First-principles data

N3TaW2 (#187), O_N center (site 3 of 4), 16.7% O; PBE; DOS near E_F (about ±0.4 eV) 0.366 states/eV per atom
ordered Hf0.5Ti0.5Ge0.5Si1.5 (#5); PBEsol; DOS near E_F (about ±0.4 eV) 0.338 states/eV per atom
Al2C2Cr3Ti (#156); r2SCAN; DOS near E_F (about ±0.4 eV) 0.634 states/eV per atom
Co3PdSi4 (#146), Ga_Si center (next to 6 Co, 1 Pd and 6 Si), 12.5% Ga; PBEsol; DOS near E_F (about ±0.4 eV) 0.306 states/eV per atom
rhombohedral antimony (#166); MS2 (remark: doubtful); DOS near E_F (about ±0.4 eV) 0.203 states/eV per atom
Cu2Si2Th (#139); AM05; DOS near E_F (about ±0.4 eV) 0.306 states/eV per atom
FTa2 (#69), S_F center, 1 in 12; r2SCAN+D3(BJ)-ATM; DOS near E_F (about ±0.4 eV) 0.615 states/eV per atom
vanadium(III) fluoride (#167), Hf_V center, 25% Hf; PBE (remark: doubtful); DOS near E_F (about ±0.4 eV) 0.449 states/eV per atom; spin polarization ratio near the Fermi energy 100 %
C2SiW (#156), Bi_Si center (site 1 of 2), 1 in 8; PBE; DOS near E_F (about ±0.4 eV) 0.303 states/eV per atom
NiB (Cmcm), neutral Ni vacancy, 24-atom cell; rev-vdW-DF2; DOS near E_F (about ±0.4 eV) 0.318 states/eV per atom
C3Hf2N3Ti4 (#8), Fe_Ti center (site 1 of 4), 25% Fe; r2SCAN; DOS near E_F (about ±0.4 eV) 0.290 states/eV per atom
CGeSeZn (#160); rev-vdW-DF2; DOS near E_F (about ±0.4 eV) 0.057 states/eV per atom